Formula  Symmetry  Method  Remark  Result
trigonal ordered InP₀.₅As₀.₃₇₅Sb₀.₁₂₅  P3m1  PET-MAD-S 1.6+D3(BJ) (machine-learned potential)  -  shear modulus (Hill average) 26.33 GPa; Young's modulus (Hill average) 68.96 GPa; elastic constant C11 96.44 GPa; elastic constant C12 45.71 GPa; elastic constant C13 34.84 GPa; elastic constant C33 119.0 GPa
rhombohedral mercury aluminum bismuth oxide Hg₂AlBiO₆  R3  DFT (PBEsol)  without LO-TO splitting  top optical phonon 571 cm⁻¹